Calculated properties

With RPBE+D3, we obtain for Au2Ga2SSe3 [No. 156] (remark: doubtful: it includes the strain energy of another functional's geometry) a formation energy of -0.11 eV/atom.